crystal	case	method	remark	result
amorphous oxide of In and Ga in the atomic ratio 3:1	O atom (neighbours In at 2.18 Å (which has 5 O), In at 2.26 Å (6 O), In at 2.27 Å (5 O), In at 2.31 Å (6 O)), pristine structure from quench run 2, 1 eV line broadening, absolute energy scale set by the measured peak of ZnO	LAK with a full core hole on r2SCAN geometries	not checked against measurements; a learned potential made the glass	O K-edge XAS peak cross-section (1st of 4 peaks) 0.97 Mb; maximum cross-section σ_max of O K-edge absorption peak 2 of 4 0.89 Mb; O K-edge NEXAFS cross section at the 3rd of 4 maxima 0.37 Mb; σ_peak (O K-edge, peak 4 of 4) 0.39 Mb
InGaZnO₄ in the amorphous phase	O atom (neighbours Ga at 1.86 Å (which has 5 O), Zn at 1.97 Å (4 O), Zn at 2.14 Å (5 O), In at 2.20 Å (5 O)), pristine structure from quench run 6, 1 eV line broadening, absolute energy scale set by the measured peak of ZnO	r2SCAN with half a core hole	not checked against measurements; a learned potential made the glass	O K-edge XAS peak cross-section (1st of 2 peaks) 1.01 Mb; maximum cross-section σ_max of O K-edge absorption peak 2 of 2 1.29 Mb